Calculated properties

Task: estimate the PBEsol on HSE06 geometries result for substitutional Ge on the Si site next to a vacancy on the O sublattice (Ge_Si–V_O) in alpha-quartz SiO2 (space group No. 154) (charge +1, spin 1/2, about C1 symmetry, nucleus: Ge with 3 O at 1.75 Å, part of the defect and with the most spin) (remark: this charge is never the stable one).
Answer: germanium-73 quadrupole coupling constant (QCC) 13.2 MHz and net spin within the atom's Voronoi cell 0.603 electrons

Task: estimate the HSE result for substitutional Mn on the Si site (Mn_Si) in β-Si3N4 (space group No. 176) (charge -2, spin 5/2, about Cs symmetry, nucleus: N with 2 Si at 1.65 Å and 1 Mn at 1.98 Å, 1.98 Å from the atom with the most spin).
Answer: ¹⁴N A-tensor eigenvalue of smallest magnitude 0.32 MHz, nitrogen-14 hyperfine interaction tensor eigenvalue with the middle absolute value 0.89 MHz, ¹⁴N hyperfine A-tensor eigenvalue with the largest absolute value 1.65 MHz and core spin-polarisation contribution to the ¹⁴N Fermi contact term -0.34 MHz

Q: What does optB88-vdW//rev-vdW-DF2 give for the reaction MoH2Cp2* + O* → MoH2(cyclo[CCHCHCHCH])(Cp)* + OH* on Mo(111) (remark: the same calculation in rev-vdW-DF2 missed its lab check)?
A: The activation energy Ea (reference: reactants adsorbed separately) is 0.80 eV.

Task: estimate the rev-vdW-DF2 result for solid Zn(hmds)2 (molecular crystal, space group P21/c, 4 formula units per primitive cell) (remark: this method missed its lab check on differences between like compounds; melting and decomposition are ignored; this method overstates metal-organics' vapor pressures, on average over tenfold; a very soft mode may overstate the entropy and pressure; this functional's sublimation energies depend on the pseudopotentials).
Answer: decadic logarithm of the saturation pressure p_sat in Pa at 25 °C -0.9, decadic logarithm of the saturation pressure p_sat in Pa at 75 °C 1.9, decadic logarithm of the saturation pressure p_sat in Pa at 125 °C 4.0 and sublimation temperature at 1 Torr vapor pressure 352 K

Q: What does GGA-PBEsol give for monoclinic Hf0.5Zr0.5O2, space group P21/c (+2% biaxial strain relative to the polar phase's (101) plane, lowest-energy orientation for this phase, one Hf16Zr16O64 SQS cell) (remark: not checked against measurements)?
A: The shortest axis of the pseudocubic unit cell is 5.003 angstrom, the median of the three pseudocubic lattice parameters is 5.103 angstrom and the longest pseudocubic lattice parameter is 5.135 angstrom.

Q: What does CCSD(T)//ωB97X-D3(BJ) give for the gas-phase dissociative ionization e⁻ + Al(allyl)Me2 → Al(allyl)Me + CH3⁺ + 2 e⁻ (remark: not checked against measurements)?
A: The 0 K thermochemical limit for the reaction is 13.23 eV.

Task: estimate the HSE06 on r²SCAN geometries result for InGaZnO4 (R3m) containing 1.4×10²¹ cm⁻³ of Ge_In defects (11.1% of In sites) (Ga/Zn layer-ordered crystal, periodic neutral dopants, pristine r2SCAN cell, no SOC) (remark: this method missed its lab check).
Answer: cc component of the optical mass tensor for undoped host bands rigidly filled to the same electron density 0.534 mₑ and Drude effective mass transverse to the c axis of the dopant-free host with the same number of electrons in rigid bands 0.424 mₑ

Q: What does LAK on r²SCAN geometries give for SiGe (F-43m) with Ga on 0.926% of the Ge sites (2.2×10²⁰ cm⁻³) (ordered alloy, periodic array of neutral dopants, at the undoped r2SCAN lattice, no spin-orbit coupling) (remark: not checked against measurements)?
A: The doping-induced valence band edge shift (aligned at the host cores) is 0.043 eV, the unfolded spectral weight of the valence band maximum is 97 %, the Ga contribution to the valence band maximum is 1.6 %, the doping-induced conduction band edge shift (aligned at the host cores) is 0.017 eV, the conduction-band-edge spectral weight after doping is 99 % and the fraction of the conduction band edge state on gallium is 0.3 %.